- hydroxylated monoclinic HfO2(-111), with 2.3 terminal OH and 2.3 bridging OH per nm², C atom (in C13H17HfO; bonded to 3 H and C; one of 2 alike) of the adsorbed product of the step O-H* + Hf(MeCp)2Me(OMe) → O-Hf(MeCp)2(OMe)* + CH4, coverage 0.76 per nm²: PBEsol ΔSCF on r²SCAN+rVV10 geometries (remark: not checked against measurements; the product may have lower forms) core-level C 1s binding-energy shift (relative to C bonded to 3 H and C in gaseous Hf(MeCp)2Me(OMe)) -0.26 eV
- 2H-tungsten disulphide, substitutional In impurity at the W site: DD-RSH-CAM (remark: this method missed its lab check) max. stable charge state q 0.00 e, lowest value of q among the stable charge states -2 e
- surface reaction Ta(CH3)2* + H* → Ta(CH3)* + CH4* on the Al-terminated Al3Ta(110) surface: rev-vdW-DF2 (remark: this method puts whole depositions too far uphill) ΔE of reaction with adsorbates at infinite separation 0.00 eV
- gaseous PMe2(NEt2), name: (diethylamino)dimethylphosphine: PBE0-D3(BJ)//ωB97X-D3(BJ) (remark: not checked against measurements) vertical ionization potential 7.76 eV, adiabatic ionisation energy 6.82 eV
- GaN(10-10), with one F on each top Ga and one H on each top N, band of the antisymmetric Ga-N stretch of NH bonded to three Ga (mixed with the skeletal bend at NH bonded to three Ga; skeletal bend at Ga bonded to F and three N; 11 modes per cell), 1.0 nm² cell: rev-vdW-DF2 (remark: not checked against measurements; less sure, as it couples to atoms that were held) infrared band strength per cell for out-of-plane polarisation 3.5 km/mol
- PZT 50/50 [R3m], substitutional Ge impurity at the Ti site: r²SCAN unpaired-spin count for q = +1 1, unpaired-spin count for q = 0 0.0
- R3m InGaZnO4 with 11.1% of the Ga atoms replaced by W (1.4×10²¹ cm⁻³), crystal with separate Ga and Zn layers, neutral dopants in a periodic supercell, undoped r2SCAN lattice parameters, C_s site symmetry, without SOC: LAK on r²SCAN geometries (remark: not checked against measurements; another form is close in energy, and other methods may prefer it) rigid-band Fermi level above the CBM of the pristine host at the same electron density 1.309 eV, electronic density of states at E_F from the undoped band structure, rigidly filled with the same number of conduction electrons 2.1e+21 per eV per cm³
- threefold-coordinated Ga with a dangling bond, bonded to two As and one O, near the interface of Al2O3 on the Ga-terminated GaAs(001) surface, 0.5 Å into the GaAs from interface 2, the lower cation-terminated (001) face of GaAs against Al2O3, total charge 0, reaction: Ga• + H2O → Ga-OH + H: HSE (remark: one path at one site in one model; the released atom ends up bonded, not free; not checked against measurements) energy at the top of the minimum-energy path relative to the unreacted neutral dangling bond and isolated H2O 0.75 eV
- InGaZnO4 (amorphous, quench rate = 270 K/ps), O atom (bonded to 2 In and 2 Ga; 2.66 Å from the defect) at an O vacancy holding one H (charge +1; as H on metal; the missing O was bonded to 1 In and 3 Zn; nearest metals Zn at 1.9 Å, Zn at 2.3 Å, In at 2.6 Å, Zn at 2.9 Å and Ga at 3.2 Å): r²SCAN (remark: not checked against measurements; a learned potential made the glass; includes a lasting rearrangement of the glass; without the cell's charged background, about 0.2 eV higher per unit of positive charge; with the core hole its sign may differ) initial-state contribution to the O 1s binding energy shift from the average over O atoms in the defect-free film 0.29 eV, initial-state O 1s core-level shift (CLS) from the same atom's binding energy in the pristine structure -0.15 eV
- an isolated pair of neutral Be and O atoms, lowest electronic state found, relative to the separate atoms: scalar-relativistic PBE0 (remark: not checked against measurements) potential energy of interaction with the atoms 1.2 Å apart -4.156 eV
- CoCl2(10-14) surface, 1.49 nm² supercell: r²SCAN+rVV10 VBM position of the slab on the absolute vacuum scale -6.66 eV, CBM of the slab vs. vacuum -5.10 eV
- amorphous phase of In-Ga-Zn-O with 4:2:3 cation stoichiometry, O atom (neighbours Ga at 2.03 Å (which has 5 O), In at 2.07 Å (5 O), In at 2.16 Å (5 O)), melt-quench model no. 2, without defects, 1 eV smearing, energy calibration from the experimental ZnO peak position: r²SCAN with a full core hole (remark: not checked against measurements; a learned potential made the glass) O K-edge absorption cross section at the 1st of 5 peaks 0.71 Mb, O K-edge XAS peak cross-section (peak 2 of 5) 0.76 Mb, photoabsorption cross-section σ at the 3rd of 5 O K-edge peaks 0.68 Mb, O K-edge XAS peak cross-section (peak 4 of 5) 0.67 Mb, O K-edge XAS peak cross-section (peak 5 of 5) 0.64 Mb
- methylated amorphous SiO2 (a model of SiOCH), with 2.8 Si-CH3 and 1.4 OH per nm², reaction C2H3O2* + H2 → AcOH + H* at a full inhibitor layer of acetic acid (bound by AcOH + OH* → C2H3O2* + H2O; 0.7 per nm²), 1.45 nm² cell: r²SCAN+rVV10 (remark: one patch of a glass that a learned potential made; the slab may have a lower form) bond distance of the new H-Si bond in the final state 1.47 Å
- tantalum monocarbide [Fm-3m], randomly distributed substitutional Al on Ta sites, 12% of Ta sites, equivalent to 5.8 per 100 total lattice sites: GGA-PBEsol density of states at the Fermi level 0.28 states/(eV atom)
- freestanding Hf0.5Zr0.5O2 membrane with (010) faces and 6 cation layers, derived from the antipolar orthorhombic Pbca polymorph, hkl relative to a 10.0 Å × 5.2 Å × 5.1 Å cell, alternating Hf and Zr cation planes, each surface covered with 2 H2O per 51 Å² cell: r²SCAN+rVV10 (remark: not checked against measurements; sensitive to the arrangement of H) average metal–oxygen bond distance for O bonded to 2 cations on the side with the lower vacuum level 1.99 Å, average Bader charge Q_B of oxygen with 2 neighbouring cations at the face where the vacuum level is lower -1.28 e, average metal–oxygen bond distance for O bonded to 3 cations on the side with the lower vacuum level 2.11 Å, average Bader charge Q_B of oxygen with 3 neighbouring cations at the face where the vacuum level is lower -1.34 e, average cation–OH bond length for OH coordinated to 2 cations on the lower-vacuum-level face 2.18 Å, mean Bader charge on OH coordinated to 2 cations on the lower-vacuum-level side -0.68 e
- β-silicon nitride [P63/m], complex of antisite Si on the N sublattice and a N monovacancy, at N sites with 3 Si neighbors (average 1.73 Å) and 3 Si neighbors (average 1.74 Å), spin moment 0 μB in the +2 charge state and 1 μB in the +1 charge state, with the +2 charge state in a metastable structure: r²SCAN (remark: from an extrapolated curve; such barriers missed their lab check, and real ones can be far lower) classical e⁻ capture barrier (CCD curve crossing, q_initial = +2) 2.15 eV
- splitting of chemisorbed Al(C2H5)3I into adsorbed Al(C2H5)3 and an iodine adatom on Al-terminated θ-CuAl2(001): harmonic transition-state theory on optB88-vdW//rev-vdW-DF2 (remark: the same calculation in rev-vdW-DF2 missed its lab check on barriers; only an estimate, as no saddle converged) base-10 logarithm of the forward reaction rate constant in s⁻¹ at 200 °C 7.8, base-10 logarithm of the forward reaction rate constant in s⁻¹ at 300 °C 8.6, base-10 logarithm of the forward reaction rate constant in s⁻¹ at 400 °C 9.2, log10 of the reverse rate coefficient in s⁻¹ per surface site at 300 °C, for unit coverages of the reacting species 8.3
- (2×2)-O/Ru(0001) with 1/4 ML of O at hcp sites, reaction RuCp2 → C10H9Ru* + H* (by C-H scission, on the surface's metal atoms; RuCp2 = bis(cyclopentadienyl)ruthenium), surface cell area 1.01 nm²: optB88-vdW//r²SCAN+rVV10 (remark: r2SCAN+rVV10 missed its lab check on barriers) barrier height measured from the adsorbed state 0.42 eV, E_TS − E(separated reactants) -0.54 eV
- GaAs [F-43m], Mg on Ga's site at the Ga core of the 30° Shockley partial, Burgers vector 1/6⟨112⟩, line along ⟨110⟩, glide plane (111), core structure: glide set, with its core atoms paired along the line, one defect per 16.0 Å of line: HSE06 on r²SCAN geometries (remark: not checked against measurements) most stable charge state at the dislocation core with the Fermi level at mid-gap -1 e, ground-state charge of the defect in bulk material away from the dislocation, E_F at the middle of the band gap -1 e
- amorphous phase of In-Ga-Zn-O with 1:1:2 cation stoichiometry, O atom (bonded to 1 In, 1 Ga and 1 Zn at 1.89 to 2.06 Å), defect-free quenched configuration #6: HSE06 on r²SCAN geometries (remark: such values missed their lab check; a learned potential made the glass) ¹⁷O quadrupole coupling C_Q (eQV_zz/h) 3.75 MHz
- grain-boundary S in fcc Cu (Σ19 symmetric tilt, (331) plane, [1-10] axis), one segregated atom for every 1.11 nm² of boundary: GGA-PBEsol (remark: only its sign in r2SCAN was checked against measurements) free-surface minus interface segregation energy per solute atom (Rice-Wang, negative = embrittling), with the most stable site on either fracture surface -1.69 eV
- tungsten [Im-3m], Sc substituting for W at the (112) coherent twin boundary: RPBE on r²SCAN geometries (remark: not checked against measurements) E_seg at the site nearest the fault plane, negative for binding -0.009 eV
- Al7GaN8 [Cm], substitutional Si impurity at the Al site, ordered alloy, 4-fold N-coordinated 4b site, mean host bond length 1.89 Å, pure-element chemical potentials: r²SCAN with HSE06 band edges (remark: not checked against measurements) E_form (E_F at midgap) 0.58 eV, thermodynamically stable charge state at E_F = E_VBM + E_g/2 1 e
- acid-hydrolytic rupture of the Si–N linkage of Si(NH2)2F-NHSiH3 (a molecular model of silicon nitride) by H3O⁺ in aqueous media, with 4 extra explicit water molecules and 1 M etchant, via an associative route: r²SCAN-D4/SMD//B3LYP-D4 (remark: this method missed its lab check) ΔG_RC relative to isolated reactants (T = 25 °C) -3.8 kJ/mol, relative Gibbs energy of TS1 (Si-O formation, 25 °C, separated reactants taken as zero) 13.5 kJ/mol, relative Gibbs energy of intermediate 1 (adduct, 25 °C, separated reactants = 0) -25.7 kJ/mol, Gibbs free energy of TS3 (H transfer) relative to the separated reactants at 25 °C -29.7 kJ/mol, Gibbs free energy change for forming the third intermediate (adduct) from the isolated reactants at 25 °C -53.5 kJ/mol, ΔG(isolated reactants → Si–N cleavage TS4) at 25 °C -21.9 kJ/mol
- cubic diamond (carbon), substitutional Cl: r²SCAN with HSE06 band edges (remark: such peaks were too low in GaN) peak emission energy E_em for electron capture at charge +1 (if radiative) 2.07 eV
- interstitial C solute atom at the Σ27 asymmetric grain boundary of bcc Mo, (1 -4 1)/(-11 -4 5), 35.4°, rank 14 among 67 sites, lowest MLIP energy first, solute density 0.79 nm⁻²: r²SCAN (remark: not checked against measurements) E_seg relative to the most stable site in bulk Mo (negative if bound) -1.52 eV
- dinickel silicide [Pnma], substitutional Ti impurity at the Ni site, 4c Ni position, closest atom Si at 2.29 Å: r²SCAN defect relaxation volume (192-site supercell) 7.6 Å3, shortest defect–Si distance 2.46 Å, Δr(Ti), displacement of the defect atom from the site centre 0.14 Å, Q_Bader(Ti), defect atom 1.32 e
- scission of Al(CH3)2Br* into Al(CH3)2* and Br* on γ-TiAl(110) terminated by Al: harmonic transition-state theory on rev-vdW-DF2 (remark: this method missed its lab check on barriers) base-10 logarithm of the forward reaction rate constant in s⁻¹ at 200 °C 10.9, base-10 logarithm of the forward reaction rate constant in s⁻¹ at 300 °C 11.4, base-10 logarithm of the forward reaction rate constant in s⁻¹ at 400 °C 11.5, log10 γ at 300 °C, γ = reaction probability per gas-surface collision 0.0
- gas-phase insertion TS for WF6 + SiF2 → W(SiF3)F5, on the S = 0 spin surface: ωB97X-V absolute value of the imaginary frequency 192 cm^-1, Σq_Hirshfeld (atoms of reactant 1) 0.03 e
- non-crystalline Ga2O3, O atom (neighbours Ga at 1.88 Å (which has 4 O), Ga at 1.88 Å (4 O), Ga at 1.97 Å (4 O); 2.52 Å from the defect) at an O vacancy holding one H (charge +1; as H on metal; the missing O was bonded to 3 Ga; nearest metals Ga at 1.7 Å, Ga at 1.9 Å, Ga at 2.5 Å, Ga at 3.1 Å and Ga at 3.5 Å): r²SCAN (remark: not checked against measurements; a learned potential made the glass; without the cell's charged background, about 0.2 eV higher per unit of positive charge; with the core hole its sign may differ) initial-state contribution to the O 1s binding energy shift from the average over O atoms in the defect-free film 0.33 eV, initial-state O 1s core-level shift (CLS) from the same atom's binding energy in the pristine structure 0.62 eV
- a-HfO2 on a-SiO2, O atom (bonded to 1 Si at 1.63 Å and 2 Hf at 2.08 to 2.22 Å; 4.7 Å from the defect's centre; 1.0 Å into the amorphous HfO2 from the interface) at an O vacancy (charge -2; 3.1 Å into the amorphous SiO2 from the interface) in a stack: r²SCAN ΔSCF on HSE06 geometries (remark: atoms' shifts narrowly missed their lab check; one small model of the interface) O 1s binding energy shift with respect to the same atom without the defect -0.66 eV
- titanium disilicide [Fddd], O interstitial defect, competing low-energy geometry, O–Si coordination number 2, d(O–nearest ideal Si site) = 1.26 Å: r²SCAN q_Bader(O) -1.73 e, O Bader volume 10.3 Å3